First-principles data

r2SCAN + T-matrix and Boltzmann transport gives interstitial Cu in 4H-SiC (P63mc) (4H polytype, charge +1, no free-carrier scattering, 1e20 defects/cm³) (remark: this method missed its lab check on dopants that give free carriers; the defect's scattering is probably a little low) a mean phonon-defect scattering rate τ⁻¹ at a frequency of 2 THz of 0.63 ns⁻¹, a mean phonon-defect scattering rate τ⁻¹ at a frequency of 3 THz of 6.0 ns⁻¹, a mean phonon-defect scattering rate τ⁻¹ at a frequency of 4 THz of 78 ns⁻¹, a mean phonon-defect scattering rate τ⁻¹ at a frequency of 6 THz of 120 ns⁻¹, a mean phonon-defect scattering rate τ⁻¹ at a frequency of 8 THz of 56 ns⁻¹ and a mean phonon-defect scattering rate τ⁻¹ at a frequency of 12 THz of 76 ns⁻¹.